Formula	Symmetry	Case	Method	Remark	Result
amorphous SiO2 with 4.1 OH per nm²	-	surface O atom (bonded to 2 Si, and to Zr of the adsorbate; 1.2 Å below the adsorbate-free surface's top heavy atom; one of 2 alike) beside intact adsorbed Zr(NMe2)4, coverage 0.69 per nm²	r²SCAN on r²SCAN+rVV10 geometries	one small patch, and a learned potential made the glass; the surface is metastable, as it has a lower form; at best metastable, as a reacted form is lower	ground-state partial charge on O from Bader analysis -1.60 e; QTAIM charge of O in the presence of the core hole, including the hole's charge -0.92 e; highest minus lowest initial-state O 1s core-level shift (CLS) among like atoms 0.09 eV
hydroxylated α-Al2O3(0001) surface with 15.3 bridging OH groups per nm²	-	O atom (in C10H14IrO4; bonded to C and Ir; O-C 1.28 Å, O-Ir 1.99 Å; one of 2 alike) of the adsorbed product of the step O-H* + Ir(acac)3 → O-Ir(acac)2* + Hacac, adsorbed at an areal density of 0.73/nm²	r²SCAN on r²SCAN+rVV10 geometries	the product may have lower forms	ground-state partial charge on O from Bader analysis -1.10 e; QTAIM charge of O in the presence of the core hole, including the hole's charge -0.69 e; change in adsorbate Bader electron population from the ground state to the core-hole state (overestimates electron transfer) 0.23; highest minus lowest initial-state O 1s core-level shift (CLS) among like atoms 0.15 eV
InGaZnO4 (amorphous, bare surface)	-	surface O atom (bonded to H and 2 Ga; donating an H bond to O; 0.3 Å below the adsorbate-free surface's top heavy atom) beside reacted H2O2 (split into HO2 (on Zn) and H (on O)), adsorbed at an areal density of 0.86/nm²	r²SCAN on r²SCAN+rVV10 geometries	one small patch, and a learned potential made the glass; other products may be lower	ground-state partial charge on O from Bader analysis -1.26 e; QTAIM charge of O in the presence of the core hole, including the hole's charge -0.82 e
monoclinic ZrO2	P21/c	As on O's site, charge +1, on the O site with 3 Zr at 2.05 to 2.16 Å	r²SCAN	-	Bader effective charge of an individual O atom at a distance of 4.4 Å from the defect center -1.34 e; Bader effective charge of an individual Zr atom at a distance of 4.4 Å from the defect center 2.66 e; Bader effective charge of an individual O atom at a distance of 4.5 Å from the defect center -1.34 e
hydroxylated (-111) face of monoclinic-phase HfO2 bearing 2.3 terminal and 2.3 bridging OH groups per square nanometer	-	O atom (bonded to C and Si; accepting an H bond from O) of intact adsorbed Si(nPr)(OMe)3, adsorbed at an areal density of 0.76/nm²	r²SCAN on r²SCAN+rVV10 geometries	-	ground-state partial charge on O from Bader analysis -1.38 e; QTAIM charge of O in the presence of the core hole, including the hole's charge -0.79 e; change in adsorbate Bader electron population from the ground state to the core-hole state (overestimates electron transfer) 0.17